DFT results

1. EuGaO₃ (C2/m, no. 12), +0.8% [100] uniaxial strain: HSE magnetic moment per atom 1.20 μ_B/atom
2. CrWN2 (P-6m2), -1.5% biaxial strain in the (0001) plane, other dimensions held: GGA-PBE magnetic moment per atom 0.00 μ_B/atom
3. FeNiAsCl (Pmm2, no. 25): GGA-PBEsol (remark: not the ground state) magnetic moment per atom 0.68 μ_B/atom
4. bcc cobalt metal: r²SCAN magnetic moment per atom 1.93 μ_B/atom; vs measured: saturation moment per atom = 1.41 μB (bcc)
5. MnFe (Pm3̄m, no. 221): WC magnetic moment per atom 1.50 μ_B/atom
6. Sc₂V (P6̄m2, no. 187): PW91 magnetic moment per atom 0.33 μ_B/atom
7. Li₂CuTi (P4/mmm, no. 123), under 16 GPa pressure: GGA-PBE (remark: doubtful) magnetic moment per atom 0.09 μ_B/atom
8. CoFeTiO₅ (Cm, no. 8): GGA-PBEsol magnetic moment per atom 0.00 μ_B/atom
9. Fe₂CoAu (P4/mmm, no. 123), (110) in-plane biaxial strain of -3%: GGA-PBEsol magnetic moment per atom 1.79 μ_B/atom
10. TeCr₃O₈ (Pm, no. 6): HSE magnetic moment per atom 0.50 μ_B/atom
11. Hf₂Fe₂₁C₆ (Fm3̄m, no. 225): GGA-PBE magnetic moment per atom 1.30 μ_B/atom
12. ZrNbCrN₃ (Imm2, no. 44): GGA-PBEsol magnetic moment per atom 0.34 μ_B/atom
13. MgCoTi₂O₆ (R3, no. 146), at the lattice parameters of MgMnTi₂O₆: GGA-PBE magnetic moment per atom 0.30 μ_B/atom
14. Mn4Hg3Pd (Im-3m): r²SCAN magnetic moment per atom 0.00 μ_B/atom
15. Mg2CuO3 (Immm), +1.6% uniaxial strain along [010]: GGA-PBE magnetic moment per atom 0.17 μ_B/atom
16. NaCr₄Co₃O₁₂ (Im3̄, no. 204): r²SCAN magnetic moment per atom 0.20 μ_B/atom
17. L21 MnCo₂Ge: GGA-PBEsol magnetic moment per atom 1.25 μ_B/atom; vs measured: saturation moment per atom = 1.33 μB (bulk)
18. HfNbTi₂O₈ (C222, no. 21): GGA-PBE magnetic moment per atom 0.06 μ_B/atom
19. CoHfO3 (R3c), on the lattice of MnHfO3: GGA-PBE magnetic moment per atom 0.00 μ_B/atom
20. α-manganese monotelluride (P6₃/mmc, no. 194), (0001) in-plane biaxial strain of -2%: PBE+rVV10L magnetic moment per atom 0.00 μ_B/atom
21. Fe₂CoNi (P4/mmm, no. 123): GGA-PBE magnetic moment per atom 1.98 μ_B/atom
22. Ba₂Mn₂Sb₂O (P6₃/mmc, no. 194), (0001) in-plane biaxial strain of +2%: GGA-PBEsol magnetic moment per atom 1.37 μ_B/atom
23. WMoO₅ (C2/m, no. 12), 86% unlike-species pairs, C2/m ordering: GGA-PBE magnetic moment per atom 0.13 μ_B/atom
24. Zr3Mn3Bi2 (R32), spins ferromagnetic: GGA-PBE magnetic moment per atom 0.76 μ_B/atom
25. hexagonal close-packed nickel: WC magnetic moment per atom 0.65 μ_B/atom; vs measured: Ni (fcc, Fm-3m): saturation moment per atom = 0.62 μB
26. NbV₂ReS₈ (P3m1, no. 156): LDA (remark: doubtful) magnetic moment per atom 0.00 μ_B/atom
27. MoReTe₄ (P3̄m1, no. 164): GGA-PBE magnetic moment per atom 0.12 μ_B/atom
28. rhombohedral vanadium trioxide, +2.4% [0001] uniaxial strain: GGA-PBEsol magnetic moment per atom 0.43 μ_B/atom
29. Na3Mn2TaO6 (Fddd): PBE+U magnetic moment per atom 0.00 μ_B/atom
30. HfV (P6̄m2, no. 187): WC magnetic moment per atom 0.61 μ_B/atom
31. Fe₃CoTe₄ (P4̄m2, no. 115), (001) in-plane biaxial strain of +3%: rev-vdW-DF2 magnetic moment per atom 0.58 μ_B/atom
32. Ca₂CoNi₆P₄ (Pmn2₁, no. 31): GGA-PBE magnetic moment per atom 0.00 μ_B/atom